Compound & Space group & System & Theory & Result \\
\hline
triclinic CuHg$_2$AlTeS$_3$ & P1 & - & HSE & calculated direct band gap 1.200 eV; hole effective mass (harmonic mean over directions) 0.330 m₀ \\
hexagonal CaCdAsH & P6$_3$mc & - & HSE & calculated direct band gap 1.929 eV \\
orthorhombic Y$_2$Te$_3$ & Fddd & - & SOGGA11 & calculated direct band gap 0.913 eV \\
orthorhombic NaBO$_2$ & Cmc2$_1$ & - & DD-RSH-CAM & calculated direct band gap 9.410 eV \\
monoclinic CsCl$_2$ & C2/m & - & PBEsol+D3(BJ) & calculated direct band gap 2.355 eV \\
tetragonal YSF & P4/nmm & - & TASK & calculated direct band gap 3.547 eV \\
hexagonal YScO$_3$ & P6$_3$/mmc & - & HSE & calculated direct band gap 4.921 eV \\
monoclinic Cs$_2$KCo$_3$Se$_6$ & C2/m & ε$_{biax}$ = -2.4% in the (100) plane & B1WC & calculated direct band gap 1.720 eV \\